Calculated properties

According to r2SCAN on HSE06 geometries, niobium at an interstitial site in Si-I (charge 0, spin 1/2, about C3v symmetry, nucleus: Si with 4 Si at 2.33 to 2.35 Å, 4.53 Å from the atom with the most spin, mean of 3 alike) (remark: sensitive to the k-mesh) has an atomic spin population (Voronoi partitioning) of 0.005 electrons.